First-principles data

Crystal, Symmetry, Case, Method, Remark, Result
tetragonal GaAlSb2, #115, "Sr-on-Ga substitution (SrGa), atomically ordered alloy, growth limit most favourable to defect formation, strontium and gallium chemical potentials of -2.3 and -0.35 eV, respectively, measured from the elements", r2SCAN+rVV10 with HSE06 band edges, not converged with the cell's size; not checked against measurements, formation energy at the VBM for charge state 0 2.86 eV; formation energy at the VBM for charge state -1 2.96 eV; defect formation energy E^f for a mid-gap Fermi level 2.41 eV
2H-WS2 (P63/mmc) with Te on 6.25% of the S sites (2.3×10²¹ cm⁻³), -, "bulk layered crystal, periodic array of neutral dopants, at the undoped r2SCAN+rVV10 lattice, no spin-orbit coupling", LAK on r2SCAN+rVV10 geometries, not checked against measurements, "valence-band shift ΔE_v relative to the undoped crystal, aligned at the host cores 0.053 eV; retained spectral weight at the valence band maximum (VBM) 96 %; Te share of the VB edge 1.4 %; ΔE_C on doping (host-core aligned) -0.053 eV; band-unfolding weight of the CBM state 94 %; CBM weight on Te 4.2 %"
P-4m2 Si3Ge with 1.9×10²⁰ Sb atoms/cm³ occupying 1.56% of the Ge positions, -, "ordered alloy, neutral dopants in a periodic supercell, undoped r2SCAN lattice parameters, without SOC", TASK on r2SCAN geometries, not checked against measurements, "band velocity at the Fermi surface normalized to the undoped band's (corrected for the dopant array's band folding) 1.01; spectral weight of the band crossing E_F after unfolding 96 %; relative Sb weight in the band's Fermi-surface states 2.3 %; band weight on replaced host atom (undoped, at FS) 0.6 %"
amorphous In-Ga-Zn-O (In:Ga:Zn = 3:1:2), -, "Zn atom (bonded to 5 O and 1 H; to 6 O without the defect; 1.98 Å from the defect) at interstitial H (charge -1; as H on metal; nearest metals In at 1.8 Å, Zn at 2.0 Å, Ga at 2.7 Å, In at 2.8 Å and Zn at 2.9 Å)", HSE06 on r2SCAN geometries, such values missed their lab check; a learned potential made the glass; usually not the lowest form at this charge; includes a lasting rearrangement of the glass, zinc-67 quadrupolar coupling C_Q 15.0 MHz
clean (110) surface of molybdenum, -, "C atom (bonded to 2 H and 2 C; C-C 1.52 to 1.53 Å) of intact adsorbed BuPO3H2, adsorption density 0.65 nm⁻²", r2SCAN ΔSCF on r2SCAN+rVV10 geometries, "its lab check passed, but had no case like this", C 1s core-level binding energy relative to E_F (calibrated against one experimental peak) 284.95 eV
Al vacancy near the interface of pseudomorphic Al0.25Ga0.75N on GaN(0001), -, "1.6 Å into Al0.25Ga0.75N from interface 1, Ga-face (0001) GaN against Al0.25Ga0.75N, site bonded to 4 N", TASK, one site in one model; the same calculation in HSE06 missed its lab check, "effective correlation energy U (negative for negative-U behavior), charge state -1 0.38 eV; effective correlation energy U (negative for negative-U behavior), charge state -2 0.36 eV"
"free-standing Hf0.5Zr0.5O2 slab (parent phase: antipolar orthorhombic Pbca, orientation: (001), cation layers: 6)", -, "indexed on a 10.0 × 5.2 × 5.1 Å cell, Hf and Zr in alternate planes, bare, doped with 1 Ge for Hf per 53 Å² cell, dopants in the second cation layer", PBEsol on r2SCAN+rVV10 geometries, not checked against measurements, "Ge dissolution energy from rutile-phase GeO2, with monoclinic HfO2 as by-product 0.302 eV per Ge; change in the vacuum level difference across the slab relative to the undoped slab (surface closer to the dopants minus surface farther away) 0.90 eV"
surface reaction SiIN(C(CH3)(NCH3))(CH3)(ads) → Me-amd(ads) + SiI(ads) on CoSi2(110) (Co/Si termination), -, "Me-amd: N,N'-dimethylacetamidinate", optB88-vdW//rev-vdW-DF2, not checked against measurements, "reaction energy relative to isolated adsorbed species, without coadsorbate interactions -0.41 eV"
As on Ga's site near the interface of Al2O3 on In0.5Ga0.5As(110), -, "0.9 Å into the In0.5Ga0.5As from interface 2, the lower (110) face of In0.5Ga0.5As against Al2O3, at a site bonded to 3 As + 1 O", r2SCAN meta-GGA, one site in one model; includes a wider rearrangement of the stack; not converged with the cell's size; the same calculation in HSE06 missed its lab check, "effective correlation energy U (negative for negative-U behavior), charge state -1 0.69 eV"
alpha-quartz GeO2, #152, "Y-on-Ge substitution (YGe), total spin moment of 1 μB in the +2 charge state and 2 μB in the +1 charge state", HISS, it has rearranged away from the named sites; the same atoms are lower as another defect; the spin is unsure; may be a broken-symmetry spin state, mass-weighted lattice relaxation ΔQ between the +2 and +1 charge states 3.26 amu^½ Å; peak atomic displacement for the +2/+1 charge-state pair 0.27 Å
cubic PtAl2, #225, "fluorite type, uniaxial deformation normal to (100), transverse strains held at zero", RPBE, -, "σ_true (tension, ε = 1.2%) 1.90 GPa; σ_true (tension, ε = 3%) 4.50 GPa; σ_true (tension, ε = 6%) 8.34 GPa; σ_true (tension, ε = 9%) 11.6 GPa; σ_true (tension, ε = 12%) 14.4 GPa; σ_true (tension, ε = 15%) 16.8 GPa"
clean rutile SnO2(110) surface, -, "etch step ClF3(g) → ClF2 (on 1 O) + F (on 1 Sn) (ClF3 breaking its Cl-F bond), in-plane cell area of 1.29 nm²", r2SCAN+rVV10, sensitive to the slab's thickness; charges from the smooth valence density, total QTAIM charge of the gas-derived atoms with the reaction products adsorbed -0.29 e